DFT (r2SCAN) run on YMnGa (#62) finished: principal EFG component V_zz at the Ga site = -2.70 ×10²¹ V/m², η of the EFG at Ga = 0.79, absolute value of the nuclear quadrupole coupling constant of gallium = 11.2 MHz, highest ν_NQR(Ga) = 6.14 MHz
r2SCAN+U run on Zn2FeTa2O8 (#15) finished: principal EFG component V_zz at the Zn site = 6.79 ×10²¹ V/m², η of the EFG at Zn = 0.33, absolute value of the nuclear quadrupole coupling constant of zinc = 20.0 MHz, highest ν_NQR(Zn) = 5.88 MHz, principal EFG component V_zz at the Fe site = 16.6 ×10²¹ V/m², η of the EFG at Fe = 0.04